Simulation summary

* RbMoCl6 (space group #166): r2SCAN meta-GGA total magnetic moment per atom 0.1 μB per atom
* CsCrTe2 (space group #166): DFT-LDA total magnetic moment per atom 0.8 μB per atom